First-principles data

transition-state theory on r2SCAN+rVV10 run on bare W(110), reaction Ta(NMe2)5 → Ta(NMe2)4* + NMe2* (Ta(NMe2)5 = pentakis(dimethylamido)tantalum) at a full inhibitor layer of butanethiol (bound by BuSH → C4H9S* + ½ H2; 6.1 per nm²), less one molecule per cell,, 1.48 nm² cell, gas at 10 Pa (remark: not checked against measurements; from a constrained structure, not a true saddle; the inhibitors move aside, over an unknown barrier; the reference layer relaxed to a lower form; with estimated vibrations) finished: Arrhenius activation energy Ea with the adsorbed state as initial state, T = 250 °C = 7.49 eV, log10 of the prefactor of the reaction from the adsorbed state in s⁻¹ at 250 °C = 9.6, log10 of the rate constant from the adsorbed state in s⁻¹ at 250 °C = -62.6, log10 of the reaction probability at 250 °C = -76.9
transition-state theory on rev-vdW-DF2//r2SCAN+rVV10 run on amorphous HfO2 surface bearing 6.7 OH groups per nm², reaction [C7H17NO2Si]H* + Hf(NMe2)4 → [C7H17NO2Si]Hf(NMe2)3* + HNMe2 (Hf(NMe2)4 = tetrakis(dimethylamido)hafnium) at a full inhibitor layer of (3-aminopropyl)triethoxysilane (bound by APTES + H* → SiC7H18NO2* + C2H6O; 1.7 per nm²), 1.19 nm² supercell, gas pressure 10 Pa (remark: not checked against measurements; one patch of a glass that a learned potential made; with estimated vibrations) finished: Arrhenius activation energy Ea with the adsorbed state as initial state, T = 250 °C = 0.61 eV, log10 of the rate constant from the adsorbed state in s⁻¹ at 250 °C = 6.1, log10 of the reaction probability at 250 °C = -7.5
transition-state theory on rev-vdW-DF2//r2SCAN+rVV10 run on clean ruthenium (0001) surface, reaction HfCl4 → HfCl3* + Cl* at a full inhibitor layer of (dimethylamino)dimethyl(3,3,3-trifluoropropyl)silane (bound by SiMe2(C2H4CF3)(NMe2) → SiC7H15NF3* + ½ H2; 1.9 per nm²), less one molecule per cell,, 1.57 nm² supercell, gas pressure 10 Pa (remark: not checked against measurements; an unconfirmed saddle; the inhibitors move aside, over an unknown barrier; with estimated vibrations) finished: Arrhenius activation energy Ea with the adsorbed state as initial state, T = 250 °C = 0.39 eV, log10 of the rate constant from the adsorbed state in s⁻¹ at 250 °C = 9.3, lg(k_rev/s⁻¹), T = 250 °C = 9.5, log10 of the gross forward rate per site in s⁻¹ at 250 °C, not corrected for the reverse reaction = 4.1
transition-state theory on rev-vdW-DF2//r2SCAN+rVV10 run on TiN (100), bare, reaction C2H5S* + H2 → C2H6S + H* at a full inhibitor layer of diethyl sulfide (bound by Et2S → C2H5S* + C2H5*; 2.2 per nm²), 1.78 nm² supercell, gas pressure 10 Pa (remark: r2SCAN+rVV10 missed its lab check on layers' densities and losses) finished: Arrhenius activation energy Ea with the adsorbed state as initial state, T = 250 °C = 0.50 eV, log10 of the rate constant from the adsorbed state in s⁻¹ at 250 °C = 7.2, lg(k_rev/s⁻¹), T = 250 °C = 12.7, Arrhenius activation energy for desorption of the gaseous product at 250 °C = 1.01 eV, log10 k in s⁻¹ for the product desorption step at 250 °C = 7.5, log10 of the reaction probability at 250 °C = -13.1
transition-state theory on ωB97M-V//r2SCAN+rVV10 run on β-Si3N4(0001) with 6.0 Si-H/nm² and 6.0 NH/nm², reaction Si-H* + RuCp2 → Si-Ru(C5H5)* + CpH (RuCp2 = bis(cyclopentadienyl)ruthenium), 1.50 nm² supercell, gas pressure 10 Pa (remark: r2SCAN+rVV10 missed its lab check on sticking probabilities; a lower path may exist) finished: Arrhenius activation energy Ea with the adsorbed state as initial state, T = 250 °C = 3.05 eV, log10 of the rate constant from the adsorbed state in s⁻¹ at 250 °C = -16.7, lg(k_rev/s⁻¹), T = 250 °C = 6.4, log10 of the reaction probability at 250 °C = -27.3
transition-state theory on r2SCAN+rVV10 run on amorphous Al2O3 with 7.2 OH per nm², reaction O-H* + ZnEt2 → O-ZnEt* + C2H6 (ZnEt2 = diethylzinc) at a full inhibitor layer of (dimethylamino)trimethylsilane (bound by SiMe3(NMe2) + H* → SiC3H9* + C2H7N; 2.7 per nm²), 1.11 nm² cell, gas at 10 Pa (remark: not checked against measurements; one patch of a glass that a learned potential made; the slab has a lower form; with estimated vibrations) finished: Arrhenius activation energy Ea with the adsorbed state as initial state, T = 250 °C = 0.58 eV, log10 of the prefactor of the reaction from the adsorbed state in s⁻¹ at 250 °C = 12.1, log10 of the rate constant from the adsorbed state in s⁻¹ at 250 °C = 6.5, lg(k_rev/s⁻¹), T = 250 °C = -2.6, log10 of the reaction probability at 250 °C = -4.4
transition-state theory on r2SCAN+rVV10 run on clean cobalt (0001) surface, reaction Ru(tmm)(CO)3 → C7H5O3Ru* + H* (by C-H scission; Ru(tmm)(CO)3 = tricarbonyl(trimethylenemethane)ruthenium) at a full inhibitor layer of butanal (bound by butanal → C4H7O* + ½ H2; 6.1 per nm²), less one molecule per cell,, 1.47 nm² supercell, gas pressure 10 Pa (remark: not checked against measurements; an unconfirmed saddle; the inhibitors move aside, over an unknown barrier; the reference layer relaxed to a lower form; the top may be a constrained point on the way into the layer; with estimated vibrations) finished: Arrhenius activation energy Ea with the adsorbed state as initial state, T = 250 °C = 1.52 eV, log10 of the prefactor of the reaction from the adsorbed state in s⁻¹ at 250 °C = 12.2, log10 of the rate constant from the adsorbed state in s⁻¹ at 250 °C = -2.4, lg(k_rev/s⁻¹), T = 250 °C = 8.1, log10 of the reaction probability at 250 °C = -17.4
transition-state theory on r2SCAN+rVV10 run on amorphous WO3 with 4.1 OH per nm² (a model of tungsten's native oxide), carrying the product of O-H* + Ru(EtCp)(NC4H4) → O-Ru(EtCp)* + pyrrole, reaction Ru(EtCp)* + H2 → RuH* + EtCpH, 1.46 nm² supercell, gas pressure 10 Pa (remark: not checked against measurements; a lower path may exist; includes a rearrangement of the surface; one patch of a glass that a learned potential made; the reference surface relaxed to a lower form; with estimated vibrations) finished: Arrhenius activation energy Ea with the adsorbed state as initial state, T = 250 °C = 1.43 eV, log10 of the prefactor of the reaction from the adsorbed state in s⁻¹ at 250 °C = 13.0, log10 of the rate constant from the adsorbed state in s⁻¹ at 250 °C = -0.7, log10 of the gross forward rate per site in s⁻¹ at 250 °C, not corrected for the reverse reaction = -7.2
transition-state theory on r2SCAN+rVV10 run on clean copper (111) surface, reaction Cu-[C4H11Si]* + HfCl4 → Cu-HfCl3* + [C4H11Si]Cl at a full inhibitor layer of butylsilane (bound by SiH3(nBu) → SiC4H11* + ½ H2; 6.1 per nm²), less one molecule per cell,, 1.48 nm² supercell, gas pressure 10 Pa (remark: not checked against measurements; from a constrained structure, not a true saddle; with estimated vibrations) finished: Arrhenius activation energy Ea with the adsorbed state as initial state, T = 250 °C = 2.34 eV, log10 of the prefactor of the reaction from the adsorbed state in s⁻¹ at 250 °C = 12.7, log10 of the rate constant from the adsorbed state in s⁻¹ at 250 °C = -9.8, lg(k_rev/s⁻¹), T = 250 °C = 10.1, log10 of the reaction probability at 250 °C = -22.8
transition-state theory on r2SCAN+rVV10 run on amorphous SiO2 surface bearing 4.1 OH groups per nm², reaction [C4H12NSi]* + CoCp(CO)2 → [C4H12NSi]Co(C5H5)(CO)* + CO (CoCp(CO)2 = dicarbonyl(cyclopentadienyl)cobalt) at a full inhibitor layer of bis(dimethylamino)dimethylsilane (bound by SiMe2(NMe2)2 + H* → SiC4H12N* + C2H7N; 2.1 per nm²), less one molecule per cell,, 1.45 nm² supercell, gas pressure 10 Pa (remark: not checked against measurements; one patch of a glass that a learned potential made; the reference layer relaxed to a lower form; the slab has a lower form; with estimated vibrations) finished: Arrhenius activation energy Ea with the adsorbed state as initial state, T = 250 °C = 1.83 eV, log10 of the prefactor of the reaction from the adsorbed state in s⁻¹ at 250 °C = 12.8, log10 of the rate constant from the adsorbed state in s⁻¹ at 250 °C = -4.8, lg(k_rev/s⁻¹), T = 250 °C = 11.6, log10 of the reaction probability at 250 °C = -16.7
transition-state theory on HSE06-D3(BJ)//r2SCAN+rVV10 run on Si(100)-(2×1), with one H on each dimer atom, carrying the product of Mo(PhEt)2 → Mo(PhEt)* + PhEt (with further changes of bonds), reaction MoH2(PhEt)* + H2 → MoH3(PhEt·H)*, 1.18 nm² supercell, gas pressure 10 Pa (remark: not checked against measurements; a lower path may exist; the precursor's own reaction is doubtful) finished: Arrhenius activation energy Ea with the adsorbed state as initial state, T = 250 °C = 1.48 eV, log10 of the rate constant from the adsorbed state in s⁻¹ at 250 °C = -3.7, lg(k_rev/s⁻¹), T = 250 °C = 3.2, log10 of the gross forward rate per site in s⁻¹ at 250 °C, not corrected for the reverse reaction = -11.7
transition-state theory on r2SCAN+rVV10 run on w-CoO(0001) with a bridging OH density of 5.7 × 10¹⁴ cm⁻² (Co native oxide model), reaction Ru(tmm)(CO)3 → Ru(tmm)(CO)2* + CO (Ru(tmm)(CO)3 = tricarbonyl(trimethylenemethane)ruthenium) at a full inhibitor layer of 3-hexyne (bound by hexyne + H* → C6H11*; 2.8 per nm²), less one molecule per cell,, 1.40 nm² supercell, gas pressure 10 Pa (remark: not checked against measurements; an unconfirmed saddle; with estimated vibrations) finished: Arrhenius activation energy Ea with the adsorbed state as initial state, T = 250 °C = 1.69 eV, log10 of the prefactor of the reaction from the adsorbed state in s⁻¹ at 250 °C = 13.0, log10 of the rate constant from the adsorbed state in s⁻¹ at 250 °C = -3.3, lg(k_rev/s⁻¹), T = 250 °C = 8.2, log10 of the reaction probability at 250 °C = -15.2